Task: estimate the G0W0@ωB97X-D3(BJ)//ωB97X-D3(BJ) result for gaseous Sb(OH)3 (name: trihydroxoantimony) (remark: not checked against measurements).
Answer: electron binding energy of occupied level 8, numbered downward from the highest with degenerate levels taken together 17.0 eV, electron binding energy of occupied level 9, numbered downward from the highest with degenerate levels taken together 19.3 eV, electron binding energy of occupied level 10, numbered downward from the highest with degenerate levels taken together 30.5 eV and electron binding energy of occupied level 11, numbered downward from the highest with degenerate levels taken together 31.3 eV

Task: estimate the PBEsol ΔSCF on r2SCAN+rVV10 geometries result for a Cl atom (bonded to Ge; accepting an H bond from O; one of 3 alike) of intact adsorbed GeCl4 on monoclinic HfO2(-111) hydroxylated to 2.3 bridged and 2.3 terminal OH groups/nm² (θ = 0.76 nm⁻²) (remark: not checked against measurements; at best metastable, as a reacted form is lower).
Answer: Cl 2p3/2 binding energy minus that of Cl bonded to Ge in gaseous GeCl4 -2.92 eV

Task: estimate the harmonic transition-state theory on RPBE//rev-vdW-DF2 result for the reaction TiCpCl3* → TiCpCl2* + Cl* on Si-terminated C54-TiSi2(111) precovered with 3.7 N(CH3)2 per nm² (1.36 nm² surface supercell) (remark: the layer rearranges into a higher form than its reference, and a lower one may exist; may be too fast, as any rise to the separated fragments isn't counted; the reactant is unbound in this method, so this means little).
Answer: log10 k_fwd (s⁻¹) at 200 °C -2.1, log10 k_fwd (s⁻¹) at 300 °C 0.5 and log10 k_fwd (s⁻¹) at 400 °C 2.3

Q: What does HSE06 give for the Ti–H complex (Ti_Hf–H_i) in HfO4Zr in Pc (polar orthorhombic phase, Hf and Zr in alternate (001) planes, charge -2, spin 1/2, about C1 symmetry, nucleus: O with 2 Zr at 2.10 to 2.22 Å, 1 Ti at 2.14 Å and 1 Hf at 2.25 Å, 2.14 Å from the atom with the most spin)?
A: The ¹⁷O A-tensor eigenvalue of smallest magnitude is 0.18 MHz, the ¹⁷O A-tensor eigenvalue of intermediate magnitude is 3.41 MHz, the principal component of A(¹⁷O) with the largest absolute value is 4.09 MHz and the core-polarisation term of the isotropic ¹⁷O HFCC is -0.50 MHz.

Q: What does HSE06 give for N on O's site next to Zn on In's site in bixbyite In2O3 in Ia-3 (charge +2, spin 1, on the In site with 6 O at a mean 2.19 Å, about C1 symmetry, nucleus: In with 5 O at 2.10 to 2.17 Å, 3.35 Å from the atom with the most spin) (remark: the isotropic part lacks core polarization)?
A: The principal ¹¹⁵In hyperfine coupling constant of smallest magnitude is 9.98 MHz, the intermediate-magnitude principal value of the ¹¹⁵In hyperfine tensor is 10.5 MHz and the largest-magnitude principal value of the ¹¹⁵In hyperfine tensor is 19.1 MHz.

Q: What does transition-state theory on HSE06-D3(BJ)//r2SCAN+rVV10 with a CCSD(T) cluster correction give for the etch step (*O)3SiF + CF2(g) → (*O)2SiF-CF2-*O (CF2 inserting into the Si-O back bond) on non-crystalline SiO2 bearing 4.1 fluorine atoms per nm² (reacting Si (initial bonds F 1.56, O 1.61, O 1.62, O 1.64 Å, 1.62 Å bond broken), 1.45 nm² cell area) (remark: r2SCAN+rVV10 missed its lab check on barriers; one patch of a glass that a learned potential made; one site of one small amorphous model; the surface is metastable, as it has a lower form)?
A: The log₁₀ of the barrier-crossing rate (s⁻¹ per free site) from the gas phase at 25 °C and 1 Torr is -13.0, the log₁₀ of the barrier-crossing rate (s⁻¹ per free site) from the gas phase at 250 °C and 1 Torr is -7.0, the log₁₀ of the barrier-crossing rate (s⁻¹ per free site) from the gas phase at 600 °C and 1 Torr is -3.7, the base-10 logarithm of the first-order rate constant in s⁻¹ for reaction of the adsorbed reactant at 25 °C is -6.1 and the base-10 logarithm of the first-order rate constant in s⁻¹ for reaction of the adsorbed reactant at 250 °C is 1.2.

Task: estimate the PBEsol ΔSCF on r2SCAN+rVV10 geometries result for a surface Ti atom (bonded to 5 O, and to C of the adsorbate; 0.9 Å below the adsorbate-free surface's top heavy atom) beside the adsorbed product of the step ZnEt2 → ZnEt* + Et* on bare TiO2 rutile (110) surface (θ = 0.87 nm⁻²) (remark: its lab check passed, but had no case like this; the product may have lower forms; less sure, as electrons probably drifted into a level that the hole pulls down; less sure for a transition metal in a compound).
Answer: Ti 2p3/2 chemical shift referenced to the substrate's own Ti 2p3/2 line -0.41 eV

Q: What does DD-PBE0 on HSE06 geometries give for the Ca–Cl complex (Ca_Al–Cl_O) in alpha-Al2O3 in R-3c (charge +2, spin 1, about C1 symmetry, nucleus: Al with 6 O at 1.80 to 2.11 Å, 5.9 Å from the atom with the most spin) (remark: the sign means little, as η is near 1)?
A: The ²⁷Al CQ is -6.12 MHz.